r2SCAN+rVV10 predicts that a single Mo adatom on Cu(111) with Ga in a quarter of its top layer (remark: this method missed its lab check on metal adatoms; the added element's arrangement is assumed) has an adatom binding energy relative to the free atom (negative = bound) of -2.437 eV.
r2SCAN+rVV10 predicts that a single Cu adatom on two layers of pseudomorphic Re on Ru(0001) (remark: this method missed its lab check on metal adatoms; the added element's arrangement is assumed) has an adatom binding energy relative to the free atom (negative = bound) of -3.730 eV.